DFT results

compound; system; theory; remark; result
[Sn(SO4)(H2O)3] (solvent: water); "distorted seesaw, singlet, ligand bound by 1 sulfuryl O; ligand, in any protonation state: sulfate"; B3LYP-D4/C-PCM with no outer waters; -; "internuclear distance between the most positively charged H and the O bonded to it 0.973 angstrom; zero-point energy correction 237.8 kJ mol⁻¹; CN_Sn 4"
[Zn(NH2OH)2(H2O)4]2+ in water; "octahedral, singlet, ligand bound by 1 O on N and 1 amine N, protonated at O on N and amine N; ligand, in any protonation state: hydroxylamine"; B3LYP-D4/C-PCM with no outer waters; a structure keeps a stray imaginary mode; "internuclear distance between the most positively charged H and the O bonded to it 0.971 angstrom; zero-point energy correction 486.1 kJ mol⁻¹; CN_Zn 6"
aqueous [AlCl(H2O)5]²⁺; octahedral, singlet; B3LYP-D4/C-PCM with no outer waters; -; "internuclear distance between the most positively charged H and the O bonded to it 0.973 angstrom; zero-point energy correction 337.8 kJ mol⁻¹; CN_Al 6"
aqueous [Nb(O2)2(OH)(H2O)3]; "distorted dodecahedral, singlet, ligand bound by 4 O; ligand, in any protonation state: peroxide"; B3LYP-D4/C-PCM with no outer waters; -; "internuclear distance between the most positively charged H and the O bonded to it 0.973 angstrom; zero-point energy correction 259.6 kJ mol⁻¹; CN_Nb 8"